| Formula | System | Theory | Ge-Ge Wiberg bond order (bond to the leaving group) | Intrinsic atomic orbital (IAO) charge on the Ge center [e] | Intrinsic atomic orbital (IAO) charge of the departing germanium [e] | Wiberg bond index of the forming Ge–F bond |
|---|---|---|---|---|---|---|
| first transition state in the aqueous cleavage of the Ge-Ge bond of Ge(OGeH3)3-GeH3 (a cluster model of germanium under its native oxide) by F⁻ | 3 further explicit waters, etchant at 1 mol/L, associative path; at this point: Ge-F forms | ωB97M-V/SMD//B3LYP-D4 | 0.91 | 1.30 | 0.29 | 0.15 |